DFT results

LDA gives polar orthorhombic (Pca21) HfO2 with N on 3.12% of the anion sites and compensating vacancies on 1.56% of the O sites ((111) film at +2% biaxial strain, Hf32O61N2 cell, uniform polarization reversal with oxygen crossing the cation planes, through Pbcm) (remark: not checked against measurements) a ferroelectric switching barrier of 183.8 meV per formula unit, an E_reversed − E_initial (dopants fixed in place) of 15.7 meV per formula unit and a half the switched polarization along c of 69.7 μC cm⁻².

HSE06 predicts that chlorine interstitial defect in amorphous In-Ga-Zn oxide of metal composition In:Ga:Zn = 3:2:1 (site where the -1 charge state is a chloride anion, Cl coordinated to three In atoms at 2.48, 2.60 and 2.77 Å, EF at the conduction band edge, with respect to 1/2 Cl2) (remark: a learned potential made the glass; not checked against measurements; one site in one model) has a defect formation energy E^f[X^q] for q = -1 of -0.49 eV.

RPBE//rev-vdW-DF2 predicts that splitting of AlH3(N(CH3)3)* into AlH3* and N(CH3)3* on the Ru(0001) surface precovered with 9.8 O per nm² (simulation cell of 1.02 nm² in the surface plane) (remark: the barrier may be too high, as the path starts above the reactants' lowest state) has an ETS(covered) − ETS(clean), both relative to the gas phase of 1.19 eV.

DD-r2SCAN gives C on O's site next to Sc on Hf's site in HfZrO4 (space group Pc) (an ordered alloy, in its lowest form at each charge) (remark: not checked against measurements) a defect relaxation volume in charge state -1 at EF = E_VBM of 7.0 Å³, a relaxation volume in charge state -1 with the Fermi level at the conduction band minimum of 4.9 Å³, a strain derivative of the defect formation energy, dE_f/dε, for biaxial tension in the (001) plane, q = -1, EF at the VBM of -70 meV/% and a strain derivative of the defect formation energy under uniaxial tension along [100], charge state -1, Fermi level at the VBM of 90 meV/%.

HISS predicts that the S(Si)-Te(Si) associate in c-silicon (net magnetization 0 μB (q = +2), 1 μB (q = +1)) (remark: such values missed their lab check) has a vertical luminescence energy for conduction-band electron capture, initial defect charge +2 of 0.31 eV, an E_opt (vertical), electron photoionization to the conduction band from charge +1 of 0.35 eV, a classical (Franck-Condon) emission energy for radiative hole capture at charge +1 of 1.06 eV and an E_abs for hole photoemission to the valence band from q = +2 (vertical) of 1.11 eV.

HSE06 gives an adatom of F on the Se face on free-standing monolayer WSSe (Janus 2H) (remark: such sites, shapes and spins missed their lab check) a total magnetic moment (spin only) in charge state +1 of 0.0 Bohr magnetons, a minimum F–Se distance for defect charge +1 of 1.74 Å, an elevation of the fluorine atom above the sheet's outer plane of atoms with charge +1 of 1.48 Å, a F Bader charge, charge state +1 of -0.60 e, a total magnetic moment (spin only) in charge state 0 of 1 Bohr magnetons and a minimum F–Se distance for defect charge 0 of 2.00 Å.

r2SCAN gives Al on B's site next to Si on B's site in h-BN (space group P63/mmc) (at the measured lattice, charge -1) (remark: such values missed their lab check, which had only other elements) an initial-state B 1s core-level binding-energy shift relative to the perfect crystal (single atom 2.3 Å from the defect center, lower value of the 2 inequivalent sites at that distance) of -1.13 eV, a B 1s BE shift vs. defect-free bulk in the initial-state approximation (single atom 2.3 Å from the defect centre, higher-valued of 2 environments at this distance) of -1.01 eV, an initial-state chemical shift of the boron 1s binding energy for one atom 2.9 Å from the centre of the defect, referenced to the perfect lattice of -1.69 eV, a B 1s core-electron binding energy shift ΔCEBE referenced to defect-free bulk (initial-state model, mean of 2 atoms at a distance of 3.0 Å from the defect centre) of -0.83 eV, an initial-state chemical shift of the boron 1s binding energy for one atom 3.3 Å from the centre of the defect, referenced to the perfect lattice of -0.82 eV and an initial-state chemical shift of the boron 1s binding energy for one atom 3.7 Å from the centre of the defect, referenced to the perfect lattice of -0.80 eV.

r2SCAN gives interstitial H near the interface of SiO2 on 4H-SiC(11-20) (0.1 Å into the amorphous SiO2 from interface 1, bonded to 1 C at charge +1, bonded to 2 Si at charge -1) (remark: one site in one model; its depth differs with its charge; the same calculation in HSE06 missed its lab check) a (0/-1) charge transition level above the VBM of 4H-SiC of 2.10 eV.

PBEsol predicts that the band of the O-H stretch of OH bonded to two Hf (4 modes per cell) on OH-terminated monoclinic HfO2(001) (7.6 bridging OH nm⁻²) (lateral cell size 1.1 nm²) (remark: not checked against measurements) has an integrated IR absorption intensity per cell, polarised along the surface normal of 42 km/mol.

LAK ΔSCF on r2SCAN geometries gives an In atom (neighbours O at 2.01, 2.13, 2.14, 2.18 and 2.53 Å; nearest metal Ga at 3.06 Å; 3.88 Å from the defect) at an O vacancy (charge +2; the missing O was bonded to 2 In and 2 Ga; nearest metals In at 2.0 Å, Ga at 2.3 Å, Ga at 2.4 Å, In at 2.5 Å and In at 3.5 Å) in amorphous oxide of In and Ga in the atomic ratio 1:2 (remark: not checked against measurements; a learned potential made the glass; without the cell's charged background, about 0.2 eV higher per unit of positive charge) a core-electron binding energy shift ΔCEBE of In 3d from the In mean in the defect-free film of 0.20 eV.

r2SCAN+rVV10 predicts that Al_Ni at the coincidence interface of Pnma NiSi(010) with a graphene bilayer (1.13 nm² per solute atom, 4:21 coincidence of surface unit cells, 12.6° in-plane rotation, strain in graphene of 2.4% and 1%) (remark: not checked against measurements; an idealized interface, with no sites tried inside the graphene) has a ΔE_seg for the lowest-energy segregation site, bulk NiSi substitutional reference (negative = attractive) of -2.05 eV.

DD-PBE0 on HSE06 geometries gives the point defect Ir(i) in wurtzite gallium nitride (space group P63mc, hexagonal) (charge 0, spin 1/2, about Cs symmetry, nucleus: N with 3 Ga at 1.88 to 2.02 Å and 1 Ir at 1.99 Å, 1.99 Å from the atom with the most spin, mean of 2 alike) an isotropic hyperfine parameter A_iso of ¹⁴N of 7.11 MHz, an axial part b of the ¹⁴N hyperfine interaction (A∥ = a_iso + 2b) of 9.89 MHz, a ¹⁴N quadrupole coupling constant e²qQ/h of -1.11 MHz and a spin density integrated over the atom's Voronoi cell of 0.190 electrons.